| Compound | Space group | Theory | Result |
|---|---|---|---|
| Am2Pd2Zn | Immm, #71 | r²SCAN | n(Zn 3d) per atom summed over filled states 10; centre of gravity of the occupied Zn 3d states with respect to the Fermi energy -7.36 eV |
| CsCuPuS3 | Cmcm, #63 | r2SCAN+rVV10 | mean atomic volume 25.8 Å³/atom |
| Sr2Nb2O7 (strontium pyroniobate) | Cmcm, #63 | r²SCAN | n-type DOS effective mass 0.89 m_0; effective conduction band density of states (300 K) 2.1e+19 cm^-3; energy difference between the first and second conduction bands 0.27 eV; effective mass of a hole (m*h) 3.5 m_0; mh* (DOS) 8.4 m_0; effective density of states at the valence band edge at 300 K 6.1e+20 cm^-3 |
| Cr3GeC | Cmcm, #63 | r²SCAN | partial DOS of Cr 3d states at EF per eV and Cr atom 0.63; partial DOS of Ge 4s states at EF per eV and Ge atom 0.021; partial DOS of Ge 4p states at EF per eV and Ge atom 0.12; partial DOS of C 2p states at EF per eV and C atom 0.13 |
| MgTi2Pt4Zn | R-3m | r²SCAN | Im ε_inter at ħω = 3 eV 12; Im ε_inter at ħω = 5 eV 9.7 |
| TiSnAs | P4/nmm, #129 | r²SCAN | density of states at the Fermi level 0.58 per eV per atom |
| Nb2NiPd | P4/mmm, #123 | r²SCAN | density of states at the Fermi level 0.91 per eV per atom |
| Sc4GaSnC2 | P-6m2 | r²SCAN | Im ε_inter at ħω = 0.5 eV 6.7; Im ε_inter at ħω = 0.75 eV 17; Im ε_inter at ħω = 1 eV 14; Im ε_inter at ħω = 1.25 eV 19; Im ε_inter at ħω = 1.5 eV 20; Im ε_inter at ħω = 2 eV 15 |
| VSiTe | P4/nmm, #129 | r2SCAN+rVV10 | mean atomic volume 19.2 Å³/atom |
| Sr2SnGeSe4 | P2/m, #10 | r2SCAN+rVV10 shifted to the HSE06 gap | theoretical blueshift of the absorption onset from the bandgap 0.47 eV; direct-transition absorption onset at α = 10 × 10⁴ cm⁻¹ 2.78 eV; optical absorption coefficient for vertical transitions at a wavelength of 589 nm 1.6 per μm; theoretical maximum power conversion efficiency of a 0.5 μm thick solar cell from direct absorption 19.1 % |
| double perovskite La2MgIrO6 | - | r²SCAN | spin splitting between the valence band edges 0.14 eV; E_CBM(opposite spin) − E_CBM 2.67 eV |
| CaMgGa2 | Fm-3m, #225 | r²SCAN | formation energy from the elements -0.33 eV per atom |